Calculated properties

We ran r2SCAN on MgZn2Se3 (Cc) and found that its bulk modulus is 59 GPa.
We ran HSE06 on NaNdMo2O8 (I-4) (remark: 4f levels left out) and found that its calculated band gap is 4.85 eV.
We ran r²SCAN + SOC on ThVO4Cl (C2/m) and found that its r2SCAN gap with the coupling is 3.07 eV.
When Fe4RuAl5 (P4/mmm) is calculated with r2SCAN, the resistivity times mean free path along worst axis is 26.6 ×10⁻¹⁶ Ω m².
When K3TaSe4 (Pnma) is calculated with r²SCAN+rVV10, the elastic constant (C44) is 7.3 GPa, the elastic constant (C55) is 8.3 GPa and the elastic constant (C66) is 8.9 GPa.
When Ba2LaGeSe5 (Cmc21) is calculated with r²SCAN+rVV10, the band centre from the Fermi level (filled shells, Ge 4s) is -8.80 eV, the electrons per atom (filled shells, Ge 4p) is 2.2, the electrons per atom (filled shells, Se 4p) is 4.9 and the band centre from the Fermi level (filled shells, Se 4p) is -2.77 eV.
When NaTl(BH4)2 (R-3m) is calculated with r2SCAN, the calculated least direct gap is 5.11 eV and the calculated band gap with spin-orbit coupling is 4.13 eV.
When CsCdScF6 (Imma) is calculated with r2SCAN, the electron density of states mass is 0.62 m_e, the effective density of conduction states at 300 K is 1.2e+19 per cm³, the distance to the next conduction band is 0.97 eV, the hole mass is 3.3 m_e, the hole density of states mass is 4.4 m_e and the effective density of valence states at 300 K is 2.3e+20 per cm³.
When the 121Sb Mössbauer effect in CaPtAuSb2 (P2_1/m) is calculated with r2SCAN, the mean isomer shift against InSb is 0.04 mm/s.
We ran r2SCAN on FrRb3Au4 (R-3m) and found that its mean Bader charge (Fr) is 0.76 e, its mean Bader charge (Rb) is 0.79 e and its mean Bader charge (Au) is -0.78 e.
We ran r2SCAN on Ca6PtAu (Amm2) and found that its absorption of a small sphere in water (400 to 700 nm) is 55 μm²/μm³ and its absorption of a small sphere in water (700 to 1350 nm) is 6.4 μm²/μm³.
We ran r2SCAN on WNi3Pt4 (I4/mmm) and found that its volume is 13.7 Å³ per atom.
When La2ZnScS5 (Cmc2_1) is calculated with r2SCAN, the elastic constant (C44) is 30.2 GPa, the elastic constant (C55) is 60.5 GPa and the elastic constant (C66) is 43.5 GPa.
We ran r2SCAN on the 119Sn Mössbauer effect in Cu2SnV3(PO4)6 (P1) and found that its isomer shift against CaSnO3 or SnO2 (Sn) is -0.27 mm/s, its quadrupole splitting (Sn) is -0.06 mm/s, its field gradient Vzz (Sn) is 0.61 ×10²¹ V/m² and its field gradient's asymmetry (Sn) is 0.90.
When Ni2RuPd (P4/mmm) is calculated with r2SCAN, the unscreened plasma energy of free electrons is 5.61 eV, the least unscreened plasma energy over polarisations is 4.68 eV, the lowest plasmon is 8.80 eV, the plasmonic quality −ε1/ε2 at 633 nm is 0.91, the sunlight absorbed by an opaque piece is 21 % and the daylight through a 10 nm film is 13 %.
When LiBi(CO3)2 (R-3) is calculated with r2SCAN, the mean Bader basin volume (Li) is 3.1 Å³, the mean Bader basin volume (Bi) is 17.5 Å³, the mean Bader basin volume (C) is 3.1 Å³ and the mean Bader basin volume (O) is 13.8 Å³.
We ran r²SCAN+rVV10 on Ba2MgSnS5 (Cmc2_1) and found that its distance to the next valence band is 0.00 eV.
When NiMnPdS4 (Imma) is calculated with r2SCAN, the log moment slope with log volume is 1.95 and the hydrostatic bulk modulus is 97.9 GPa.
When ZrRh3In2 (Cmmm) is calculated with r2SCAN, the volume is 16.8 Å³ per atom.
We ran r2SCAN on Nb6MnRh (Pm-3) and found that its states at the Fermi level per eV per atom of its element (Nb 4d) is 0.76, its states at the Fermi level per eV per atom of its element (Mn 3d) is 0.75 and its states at the Fermi level per eV per atom of its element (Rh 4d) is 0.36.
We ran r2SCAN on Cs2AmO4 (I4/mmm) and found that its net moment is 0.00 μB per atom.
We ran r2SCAN on BiMgMnO6 (P-1) and found that its effective density of valence states at 300 K is 5.1e+19 per cm³, its distance to the next valence band of its spin is 0.04 eV and its distance to the valence top of the other spin is 0.15 eV.
When Sc5Ir4Si10 (P4/mbm) is calculated with r2SCAN, the mean Bader basin volume (Sc) is 11.0 Å³, the mean Bader basin volume (Ir) is 25.2 Å³ and the mean Bader basin volume (Si) is 15.5 Å³.
We ran r²SCAN+U+rVV10 on PbMn3I8 (R-3m) and found that its mean spins with what they induce (Mn) is 5 μB.